First-principles data

trigonal ZrSn<sub>2</sub>S<sub>3</sub>Se<sub>3</sub> (No. 156) (fixed ZrPt<sub>2</sub>S<sub>3</sub>Se<sub>3</sub> cell) was studied in HSE06+D3(BJ) (remark: doubtful: the gap is so narrow that the bands may be crossed or inverted), where its calculated E<sub>g</sub> (direct) equals 1.325 eV.
Within SCAN, hexagonal Zr<sub>3</sub>Ag<sub>2</sub>AuAl<sub>3</sub> (No. 189) (fixed Zr<sub>3</sub>Rh<sub>2</sub>AuAl<sub>3</sub> cell) is found to have a mean density of states in a window of roughly ±0.2 eV centred on E<sub>F</sub> of 0.545 states/eV per atom.